Computed values

[r²SCAN+rVV10] H–Si(100)(2×1) with one Si–H bond per dimer atom, N atom (in C10H24MoN3; bonded to 2 C and Mo) of the adsorbed product of the step Si-H* + Mo(NtBu)2(NMe2)2 → Si-Mo(NtBu)2(NMe2)* + HNMe2, surface coverage 0.85 nm⁻² (remark: the product may have lower forms): d(N–C) = 1.45 Å, d(N–Mo) = 1.95 Å, z − z(top heavy atom of the adsorbate-free surface) = 3.3 Å
[r²SCAN+rVV10] a-SiO₂ functionalized with OH at 4.1 groups/nm², N atom (in C8H25N4Sn; bonded to 2 C and Sn; accepting an H bond from O) of reacted Sn(NMe2)4 (turned into C8H25N4Sn (with H from the slab, on O)), surface coverage 0.69 nm⁻² (remark: one small patch, and a learned potential made the glass; the surface is metastable, as it has a lower form; other products may be lower): d(N–C) = 1.47 Å, d(N–Sn) = 2.09 Å, d(H···A) of the H-bond accepted from O = 1.47 Å, z − z(top heavy atom of the adsorbate-free surface) = 0.5 Å
[r²SCAN+rVV10] TiN(100) (clean surface), N atom (bonded to 2 C, and to Ti of the surface) of intact adsorbed pyridine, surface coverage 0.86 nm⁻²: d(N–C) = 1.41 Å, length of the N-Ti bond to the substrate = 2.07 Å, z − z(top heavy atom of the adsorbate-free surface) = 2.0 Å
[r²SCAN+rVV10] adsorbate-free W(110), N atom (bonded to 2 C and Hf, and to W of the surface; one of 3 alike) of intact adsorbed Hf(NMe2)4, surface coverage 0.88 nm⁻² (remark: at best metastable, as a reacted form is lower): d(N–C) = 1.47 Å, d(N–Hf) = 2.15 Å, length of the N-W bond to the substrate = 2.31 Å, z − z(top heavy atom of the adsorbate-free surface) = 2.4 Å